Simulation summary

gaseous CoClBr, name: bromochlorocobalt by binary-encounter-Bethe (BEB) theory on G0W0 levels//ωB97X-D3(BJ) (remark: not checked against measurements) → peak total electron-impact ionization cross section 10.4 Å², electron energy at the peak of the ionization cross section 74 eV
gaseous AlF3(OMe2), name: (dimethyl ether)trifluoroaluminium by binary-encounter-Bethe (BEB) theory on G0W0 levels//ωB97X-D3(BJ) (remark: this method missed its lab check) → peak total electron-impact ionization cross section 12.7 Å²
gaseous Pt(MeCp), name: (methylcyclopentadienyl)platinum by binary-encounter-Bethe (BEB) theory on G0W0 levels//ωB97X-D3(BJ) (remark: not checked against measurements) → peak total electron-impact ionization cross section 25.0 Å², electron energy at the peak of the ionization cross section 68 eV
gaseous P(OH)(OiPr)2, name: hydroxydiisopropoxyphosphine by binary-encounter-Bethe (BEB) theory on G0W0 levels//ωB97X-D3(BJ) (remark: this method missed its lab check) → peak total electron-impact ionization cross section 25.7 Å²
gaseous SiMe2(OiPr), name: isopropoxodimethylsilicon by binary-encounter-Bethe (BEB) theory on G0W0 levels//ωB97X-D3(BJ) (remark: this method missed its lab check) → peak total electron-impact ionization cross section 20.4 Å²
gaseous SiMe2(SH), name: dimethyl(sulfanyl)silicon by binary-encounter-Bethe (BEB) theory on G0W0 levels//ωB97X-D3(BJ) (remark: this method missed its lab check) → peak total electron-impact ionization cross section 14.5 Å²
gaseous GeMe2Br2, name: dibromodimethylgermane by binary-encounter-Bethe (BEB) theory on G0W0 levels//ωB97X-D3(BJ) (remark: this method missed its lab check) → peak total electron-impact ionization cross section 18.3 Å²